Calculated properties

At the HSE03 level, the (110) facet of tetragonal TiPd$_3$Zn$_2$ (P4/mmm) (8.1 Å film) shows an electronic density of states near the Fermi level (within about 0.2 eV) of 0.422 states/eV per atom, a spin polarization around the Fermi energy of 9.08 % and a maximum local spin moment of 1.197 μ_B.
At the r²SCAN level, a silicon atom occupying a gallium lattice site in orthorhombic Sr$_2$Au$_3$Ga (Pmm2) (1 in 4) shows a substitution energy of 0.14 eV.
At the HSE level, monoclinic Y$_2$Sc$_4$O$_9$ (Cm) shows a calculated width of the largest electronic gap close to E$_F$ of 5.313 eV and a calculated E$_{LUMO}$ − E$_{HOMO}$ of 5.313 eV.
According to GGA-PBEsol, the neutral hafnium vacancy (site 3 of 3) in rhombohedral Hf$_3$Zr$_2$CN$_4$ (R3m) (30-atom cell) has an electronic density of states near the Fermi level (within about 0.4 eV) of 0.222 states/eV per atom.